r2SCAN on r2SCAN+rVV10 geometries gives a surface Ti atom (bonded to H and 7 Si, and to C and Ga of the adsorbate; level with the adsorbate-free surface's top heavy atom) beside reacted GaEt3 (split into C4H10Ga (on Si and Ti) and C2H5 (on Si and Ti)) on bare C54-phase TiSi₂(001) (surface coverage 0.64 nm⁻²) (remark: the thin slab distorts; the surface is metastable, as it has a lower form; other products may be lower) a Bader atomic charge q(Ti) in the electronic ground state of 1.24 e and a Bader charge on core-ionised Ti, counting the hole's positive charge of 0.84 e.
r2SCAN on r2SCAN+rVV10 geometries gives a surface Ti atom (bonded to 5 O, and to Cl of the adsorbate; 0.6 Å below the adsorbate-free surface's top heavy atom) beside the adsorbed product of the step MoO2Cl2 → MoO2Cl* + Cl* on pristine anatase TiO₂(101) (surface coverage 0.86 nm⁻²) (remark: the product may have lower forms) a Bader atomic charge q(Ti) in the electronic ground state of 2.27 e and a Bader charge on core-ionised Ti, counting the hole's positive charge of 2.05 e.